DFT results

Task: estimate the HSE result for C2H4N4 (space group Cc).
Answer: theoretical min. direct gap 6.81 eV

Q: What does r²SCAN give for Ba1 Mg1 O2 (space group P3_121)?
A: The bulk modulus is 86 GPa.

Q: What does r²SCAN give for I5 In1 Sn2 (space group I4/mcm)?
A: The crystal density is 5.27 g/cc, the formation energy with respect to competing phases is 31 meV atom⁻¹ and the crystal binding energy relative to isolated atoms is 2.41 eV per atom.

Q: What does r²SCAN give for Hf6Pt7Al16 (space group Fm-3m)?
A: The volume is 16.1 Å^3/atom.